DFT results

Within DFT-r2SCAN, Zr3IrAu2Al3 [P-62m] is found to have a plasma energy ħω_p of 2.63 eV, a Fermi velocity v_F (rms) of 3.32 ×10⁵ m/s, a λ × ρ_0 of 26.2 ×10⁻¹⁶ Ω m², a plasma frequency along the direction where it is lowest of 1.95 eV, a largest principal plasma frequency of 3.62 eV and a resistivity × MFP along the best axis of 13.0 ×10⁻¹⁶ Ω m². LiV3Co4Sb4 [I-42m] was studied in DFT-r2SCAN, where its computed smallest direct gap equals 1.01 eV and its computed SOC-corrected band gap equals 0.64 eV.